Simulation summary

Crystal	Symmetry	System	Functional	Result	measured
AgNi2F6	P21/c	-	r2SCAN+rVV10	volumetric mass density 5.25 g/cm3; signed distance to the hull of all other phases (positive above) 37 meV/atom; cohesive energy 3.97 eV atom⁻¹	-
inverse trirutile Cr2WO6	P42/mnm	-	DFT-PBE	B0 208 GPa	-
cesium nitrite	P3121	-	r2SCAN+rVV10	shear elastic modulus 3 GPa; Young's modulus (Y) 10 GPa	-
NbV3O8	Cm	-	r2SCAN+U	E_form -2.6 eV atom⁻¹	-
Li3AlS3	C2	-	hybrid DFT (HSE06)	computed E_gap 4.8 eV	-
RhSnS	P21/c	-	DFT (r2SCAN)	total magnetic moment per atom 0.0 Bohr magnetons per atom	-
SrZn2P2	P-3m1	-	LAK	volumetric mass density 4.40 g/cm3; signed distance to the hull of all other phases (positive above) -104 meV/atom	-
ytterbium(III) oxide	Pmma	-	r2SCAN+rVV10	largest atomic magnetic moment 0.91 μB; spontaneous magnetization 0.00 T; energetic preference for ferromagnetism over the lowest-lying alternative ordering -2 meV per magnetic atom	Yb2O3 (Ia-3): ordered moment 1.05 μB (for Yb, 1.25 K, site I)
TeI2	P21/c	-	r2SCAN+rVV10	mean atomic volume 40 Å3/atom	-
SrGaSiH	P63mc	-	DFT (r2SCAN)	total magnetic moment per atom 0.0 Bohr magnetons per atom	-
HfAs2O6F2	P-3	no spin	r2SCAN+rVV10	volumetric mass density 4.62 g/cm3; cohesive energy 5.13 eV atom⁻¹	-
TlRa2PaO6	C2/m	-	hybrid DFT (HSE06)	computed minimum vertical gap between the valence and conduction bands 4.14 eV	-
BaMg2AgIn	I4mm	-	DFT (r2SCAN)	mean atomic volume 28 Å3/atom	-
ThMnFe	Imma	-	DFT (r2SCAN)	volumetric mass density 10.31 g/cm3; signed distance to the hull of all other phases (positive above) 70 meV/atom; cohesive energy 4.56 eV atom⁻¹; total density of states (TDOS) at EF 0.78 per eV per atom	-
LaCuZnAs2	P3m1	-	DFT-PBE	mean atomic volume 22 Å3/atom	-
Y3Hg2	P4/mbm	-	DFT (r2SCAN)	total magnetic moment per atom 0.0 Bohr magnetons per atom	-
Mn5H2F8	Pmn21	-	r2SCAN+U	computed minimum vertical gap between the valence and conduction bands 3.85 eV	-
CuPN2	P42/mmc	-	DFT-PBE	mean atomic volume 11 Å3/atom	-
RbSrBi	P4/nmm	-	hybrid DFT (HSE06)	computed minimum vertical gap between the valence and conduction bands 1.29 eV	-
potassium germanium trichloride	P21/m	-	G₀W₀@r2SCAN, before the exciton	computed G0W0 band gap without excitonic effects 6.01 eV	-
U2TaC3	R-3m	-	DFT (r2SCAN)	total magnetic moment per atom 0.0 Bohr magnetons per atom	-
Zr2Co3Be	R-3m	-	DFT (r2SCAN)	volumetric mass density 7.48 g/cm3; cohesive energy 5.11 eV atom⁻¹; total density of states (TDOS) at EF 0.91 per eV per atom	-
Na2Mn3S4	Cm	-	r2SCAN+rVV10	mean atomic volume 21 Å3/atom	-
TaV2Co3Sb3	Imm2	-	DFT-PBE	largest atomic magnetic moment 1.45 μB; spontaneous magnetization 0.23 T; magnitude of the spin polarization at the Fermi level 100 %; energetic preference for ferromagnetism over the lowest-lying alternative ordering 36 meV per magnetic atom	-